{"compound": "gaseous Ti(OEt)", "system": "name: ethoxotitanium", "method": "binary-encounter-Bethe (BEB) theory on Hartree-Fock orbitals with an ωB97M-V threshold", "remark": "not checked against measurements; Hartree-Fock's electronic state may differ from DFT's; a ground state's spin is unsure", "electron-impact TICS at 8 eV [Å²]": 0.755, "electron-impact TICS at 10 eV [Å²]": 1.46, "electron-impact TICS at 12 eV [Å²]": 2.18, "electron-impact TICS at 15 eV [Å²]": 3.41, "electron-impact TICS at 20 eV [Å²]": 5.66, "electron-impact TICS at 30 eV [Å²]": 8.66}
{"compound": "gaseous GeH2(NHMe2)", "system": "name: (dimethylamine)dihydridogermanium", "method": "binary-encounter-Bethe (BEB) theory on Hartree-Fock orbitals with an ωB97M-V threshold", "remark": "not checked against measurements", "electron-impact TICS at 8 eV [Å²]": 0.118, "electron-impact TICS at 10 eV [Å²]": 0.957, "electron-impact TICS at 12 eV [Å²]": 1.89, "electron-impact TICS at 15 eV [Å²]": 3.38, "electron-impact TICS at 20 eV [Å²]": 6.03, "electron-impact TICS at 30 eV [Å²]": 9.83}
{"compound": "gaseous HfCp2Cl", "system": "name: chlorobis(cyclopentadienyl)hafnium", "method": "binary-encounter-Bethe (BEB) theory on Hartree-Fock orbitals with an ωB97M-V threshold", "remark": "not checked against measurements; Hartree-Fock's electronic state may differ from DFT's", "electron-impact TICS at 8 eV [Å²]": 0.515, "electron-impact TICS at 10 eV [Å²]": 1.31, "electron-impact TICS at 12 eV [Å²]": 3.04, "electron-impact TICS at 15 eV [Å²]": 6.16, "electron-impact TICS at 20 eV [Å²]": 12.2, "electron-impact TICS at 30 eV [Å²]": 20.8}
{"compound": "gaseous InMe2", "system": "name: dimethylindium", "method": "binary-encounter-Bethe (BEB) theory on Hartree-Fock orbitals with an ωB97M-V threshold", "remark": "not checked against measurements", "electron-impact TICS at 8 eV [Å²]": 0.254, "electron-impact TICS at 10 eV [Å²]": 0.742, "electron-impact TICS at 12 eV [Å²]": 1.37, "electron-impact TICS at 15 eV [Å²]": 2.42, "electron-impact TICS at 20 eV [Å²]": 4.81, "electron-impact TICS at 30 eV [Å²]": 7.78}
{"compound": "gaseous Ir(NMe2)3", "system": "name: tris(dimethylamido)iridium", "method": "binary-encounter-Bethe (BEB) theory on Hartree-Fock orbitals with an ωB97M-V threshold", "remark": "not checked against measurements; Hartree-Fock's electronic state may differ from DFT's", "electron-impact TICS at 8 eV [Å²]": 0.323, "electron-impact TICS at 10 eV [Å²]": 1.06, "electron-impact TICS at 12 eV [Å²]": 2.59, "electron-impact TICS at 15 eV [Å²]": 5.15, "electron-impact TICS at 20 eV [Å²]": 11.3, "electron-impact TICS at 30 eV [Å²]": 20.5}
{"compound": "gaseous Nb(OEt)2", "system": "name: diethoxoniobium", "method": "binary-encounter-Bethe (BEB) theory on Hartree-Fock orbitals with an ωB97M-V threshold", "remark": "not checked against measurements; Hartree-Fock's electronic state may differ from DFT's", "electron-impact TICS at 8 eV [Å²]": 0.328, "electron-impact TICS at 10 eV [Å²]": 0.878, "electron-impact TICS at 12 eV [Å²]": 1.56, "electron-impact TICS at 15 eV [Å²]": 3.31, "electron-impact TICS at 20 eV [Å²]": 7.12, "electron-impact TICS at 30 eV [Å²]": 12.8}
{"compound": "gaseous Si(SiMe3)Cl2", "system": "name: dichloro(trimethylsilyl)silicon", "method": "binary-encounter-Bethe (BEB) theory on Hartree-Fock orbitals with an ωB97M-V threshold", "remark": "not checked against measurements", "electron-impact TICS at 8 eV [Å²]": 0.0823, "electron-impact TICS at 10 eV [Å²]": 0.443, "electron-impact TICS at 12 eV [Å²]": 0.878, "electron-impact TICS at 15 eV [Å²]": 2.81, "electron-impact TICS at 20 eV [Å²]": 7.86, "electron-impact TICS at 30 eV [Å²]": 14.8}
{"compound": "gaseous BMe2(OH2)", "system": "name: aquadimethylboron", "method": "binary-encounter-Bethe (BEB) theory on Hartree-Fock orbitals with an ωB97M-V threshold", "remark": "not checked against measurements", "electron-impact TICS at 8 eV [Å²]": 0.590, "electron-impact TICS at 10 eV [Å²]": 1.06, "electron-impact TICS at 12 eV [Å²]": 1.43, "electron-impact TICS at 15 eV [Å²]": 2.34, "electron-impact TICS at 20 eV [Å²]": 4.63, "electron-impact TICS at 30 eV [Å²]": 7.94}